{"compound": "Y2PtZn", "space_group": "P4/mmm, #123", "system": "+1% biaxial strain in (001), no Poisson relaxation", "method": "GGA-PBEsol", "lowest optical phonon frequency at Γ (imaginary shown as negative) [cm⁻¹]": 81.75}
{"compound": "Mg3Zn5Te8", "space_group": "Pm, #6", "method": "MACE-MPA-0+D3(BJ) (machine-learned potential)", "lowest optical phonon frequency at Γ (imaginary shown as negative) [cm⁻¹]": 33.66}